zinc-blende InP, P self-interstitial, charge 0, spin 1/2, about Cs symmetry / DD-PBE0 on HSE06 geometries / net spin magnetization summed over all In sites: 0.11 electrons / net spin magnetization summed over all P sites: 0.89 electrons
c-In₂O₃, vacant In site, charge 0, spin 1/2, on the In site with 6 O at a mean 2.19 Å, about C2 symmetry / DD-PBE0 on HSE06 geometries / net spin magnetization summed over all In sites: 0.00 electrons / net spin magnetization summed over all O sites: 1.00 electrons
diamond cubic Si [Fd-3m, cubic], substitutional In atom next to a Si self-interstitial, charge 0, spin 1/2, about Cs symmetry / r²SCAN on HSE06 geometries (remark: probably depends on the cell's size) / net spin magnetization summed over all In sites: 0.03 electrons / net spin magnetization summed over all Si sites: 0.97 electrons
wurtzite ZnO [P6₃mc, hexagonal], Zn-site In next to a vacant Zn site, charge 0, spin 1/2, about C1 symmetry / DD-PBE0 on HSE06 geometries / net spin magnetization summed over all In sites: 0.00 electrons / net spin magnetization summed over all O sites: 0.98 electrons / net spin magnetization summed over all Zn sites: 0.02 electrons